Simulation summary

* AlGa2N6Sc3 (space group Cm, monoclinic), neutral Ga-site vacancy (site 2 of 2), supercell of 36 atoms: PBEsol0 theoretical widest gap in the density of states around EF 1.598 eV, theoretical E_LUMO − E_HOMO 1.580 eV, largest local spin magnetic moment μ_spin 0.619 μB
* ordered Cd0.5Zn0.5O (space group Cm, monoclinic), +3% biaxial strain in the (10-10) plane, indexed on the ordered cell: PBE0 theoretical widest gap in the density of states around EF 1.831 eV, theoretical E_LUMO − E_HOMO 1.831 eV